1. Rh(110) with one Rh atom 4.0 Å below the surface replaced by Mo: BEEF-vdW on rescaled rev-vdW-DF2 geometries (remark: the same calculation in rev-vdW-DF2 missed its lab check on pure metals) substitution energy (Mo taken from solid Mo, Rh returned to solid Rh) -1.05 eV, segregation energy (from the like site 5.2 Å deep, negative if this site is favored) -0.07 eV
2. interstitial C at the Σ5 (310)[001] symmetric tilt grain boundary in CsCl-type NiAl, one solute atom per 0.78 nm²: PBEsol (remark: not checked against measurements) segregation energy from an interstitial site in bulk NiAl (negative if bound) (most stable site) -1.96 eV
3. L12 ScIr₃, crystal structure from r2SCAN: PBEsol + Boltzmann transport with a constant mean free path (remark: the same calculation in r2SCAN missed its lab check) ordinary weak-field Hall coefficient at 295 K (negative if electron-like) 0.460 ×10⁻¹⁰ m³/C
4. orthorhombic TiSi in Pnma, freestanding [001]-oriented nanowire, 0.82 nm in diameter,, 18 atoms per unit cell, composition Ti₉Si₉: PBEsol on rescaled r²SCAN geometries (remark: this method missed its lab check on elements' work functions) work function 4.18 eV
5. Langmuir–Hinshelwood step H* + Ti(N(CH₃)₂)(NH)* → HN(CH₃)₂* + Ti(NH)* on TiN(100) (N/Ti-terminated): harmonic transition-state theory on rev-vdW-DF2 (remark: this method missed its lab check on barriers; the saddle is only one stage's, and another may be higher; DFT didn't follow the whole path) log10 of the forward rate constant in s⁻¹ (200 °C, per site at unit coverages) -3.2, log10 of the forward rate constant in s⁻¹ (300 °C, per site at unit coverages) -0.3, log10 of the forward rate constant in s⁻¹ (400 °C, per site at unit coverages) 1.8, log10 of the backward rate constant in s⁻¹ (300 °C, per site at unit coverages) 8.6
6. indium zinc oxide (amorphous, 2 In per 1 Zn), In atom (bonded to 6 O; 2.60 Å from the defect) at an O vacancy (charge +2; the missing O was bonded to 3 In and 1 Zn; nearest metals Zn at 1.9 Å, In at 2.3 Å, In at 2.6 Å, In at 2.7 Å and In at 3.2 Å): HSE06 on r²SCAN geometries (remark: such values missed their lab check, which had only other elements; a learned potential made the glass) quadrupole coupling C_Q of ¹¹⁵In -293 MHz
7. hydroxylated monoclinic ZrO₂(1̄11) slab carrying 4.5 bridging OH groups per square nanometer, band of the symmetric Mo-O stretch of O bonded to Mo and Zr (mixed with the skeletal bend at Zr bonded to seven O; one mode per cell) at the reacting site after the step O-H* + MoO2Cl2 → O-MoO2Cl* + HCl, computational cell 1.3 nm² in area: PBEsol (remark: such values missed their lab check in r2SCAN+rVV10; the product may have lower forms) harmonic wavenumber 863 cm-1
8. w-AlN, substitutional Sn on the Al site (Sn_Al), q = -1, w/o free-carrier scattering, directional avg.: r²SCAN + T-matrix and Boltzmann transport (remark: this method missed its lab check on dopants that give free carriers; the defect's scattering is probably a little low) threshold defect concentration (lowering the lattice thermal conductivity at 300 K by 10%) 1.5e+18 cm⁻³, threshold defect concentration (lowering the lattice thermal conductivity at 300 K by 50%) 2.8e+19 cm⁻³
9. amorphous oxide with a metal composition of In:Ga:Zn = 1:1:2, In atom (bonded to 5 O; 1.83 Å from the defect) at an O vacancy (charge 0; the missing O was bonded to 1 In, 1 Ga and 2 Zn; nearest metals Ga at 1.7 Å, Zn at 1.7 Å, In at 1.8 Å, Zn at 2.3 Å and In at 3.4 Å): LAK on r²SCAN geometries (remark: such values missed their lab check, which had only other elements; a learned potential made the glass; the sign means little, as η is near 1) quadrupole coupling C_Q of ¹¹⁵In 198 MHz
10. [RuF(OH)₄(H₂O)]²⁻(aq), octahedral, S = 1/2: B3LYP-D4/C-PCM with 12 explicit outer waters mean bond length from Ru to F 2.079 Å, mean bond length from Ru to hydroxide 2.041 Å, mean bond length from Ru to water 2.167 Å, number of hydrogen bonds donated to the outer waters 5, number of hydrogen bonds accepted from the outer waters 10
11. sapphire (Al₂O₃), substitutional Ir on the Al site (Ir_Al), M_tot = 1 μ_B at q = -3, M_tot = 0 μ_B at q = -4: DD-r²SCAN (remark: one charge is never the lowest (negative U); an unsure charge correction) transition level above valence band (-3/-4) 7.68 eV, transition level below conduction band (-3/-4) 2.47 eV
12. gaseous SbCl2(NMe2), name: dichloro(dimethylamido)antimony: ωB97M-V//ωB97X-D3(BJ) (remark: not checked against measurements) vertical ionization energy 8.81 eV, adiabatic ionization energy 8.13 eV, adiabatic electron affinity 1.47 eV, anion vertical detachment energy 3.05 eV
13. free pair of neutral selenium and niobium atoms, projectile: Se, target: Nb at rest, energy: lab frame, scattering: classical, potential: repulsive part, state: lowest found: scalar-relativistic r²SCAN (remark: not checked against measurements) nuclear stopping cross section (at 185 eV) 425 eV Å², nuclear stopping cross section (at 555 eV) 790 eV Å², nuclear stopping cross section (at 1850 eV) 1390 eV Å², nuclear stopping cross section (at 5550 eV) 2230 eV Å²
14. monoclinic HfO2 in P21/c, As on Hf's site, charge -1, no free-carrier scattering, 1e20 defects/cm³, averaged over directions: PBEsol (partly with r²SCAN force constants) + T-matrix and Boltzmann transport (remark: the same calculation in r2SCAN missed its lab check on dopants that give free carriers; the defect's scattering is probably a little low; the host's anharmonic force constants fit less well than usual) lattice thermal conductivity at 300 K (free paths limited by boundaries to 20 nm) 4.95 W/(m K), lattice thermal conductivity at 300 K (free paths limited by boundaries to 100 nm) 7.67 W/(m K), lattice thermal conductivity at 300 K (free paths limited by boundaries to 1000 nm) 10.7 W/(m K)
15. hexagonal SrAg₅ in P6/mmm, orientation-averaged, single crystal, diffuse surface scattering (p = 0): r²SCAN + a Boltzmann size-effect model (remark: not checked against measurements; its bulk resistivity comes from a calculation that missed its lab check) thin-film resistivity at 295 K (5 nm thick) 20.5 μΩ cm, thin-film resistivity at 295 K (10 nm thick) 14.7 μΩ cm, thin-film resistivity at 295 K (20 nm thick) 11.4 μΩ cm, thin-film resistivity at 295 K (50 nm thick) 9.41 μΩ cm
16. β-Si₃N₄(0001) slab capped with 6.0 NH₂/nm² and 6.0 NH/nm², etch step (*N)SnF3 + HF(g) + H2O(g) → *NH + H2O(g) + SnF4(g) (HF breaking the last Sn-N back bond, with H2O as the proton's relay; once the site has reacted with 2 HF; Sn in place of the reacting Si atom; the site also has a dative bond to *NH; the site also has a dative bond to *NH2), simulation box with 1.50 nm² in-plane area: rev-vdW-DF2//r²SCAN+rVV10 (remark: r2SCAN+rVV10 missed its lab check on barriers; a higher saddle may lie on the way; the saddle covers only part of the step) activation barrier (from the adsorbed state) 1.29 eV, transition-state energy (relative to the separated reactants) 0.08 eV, reverse barrier (from the adsorbed products) 1.63 eV, overall barrier (largest rise from any state to a later one, desorption included) 2.69 eV